Compound  Space group  System  Theory  Number of singly occupied orbitals in the +2 charge state  Number of singly occupied orbitals in the +1 charge state
Ra₂SrSe₃  P3̄m1  Sr interstitial (Srᵢ)  r2SCAN+rVV10 with HSE06 band edges  0.00  1